First-principles data

Calculations on Ba$_{3}$YScS$_{6}$ (#167) with r²SCAN + spin-orbit coupling yield a bandgap (r2SCAN, SOC included) of 2.37 eV.
With r²SCAN + spin-orbit coupling, we obtain for C4H8N6 (P21/c) a bandgap (r2SCAN, SOC included) of 3.34 eV.